First-principles data

Formula  System  Functional  Remark  ²³Na HFC principal value Ai (smallest in magnitude) [MHz]  A(²³Na) principal component of intermediate magnitude [MHz]  ²³Na A-tensor eigenvalue with the largest absolute value [MHz]
OZn  Li–Na defect pair (Li_Zn–Na_Zn), charge -1, spin 1/2, about C1 symmetry, nucleus: Na with 4 O at 2.15 to 2.28 Å, part of the defect, 2.28 Å from the atom with the most spin  HSE06  the isotropic part lacks core polarization  -5.89  -5.95  13.6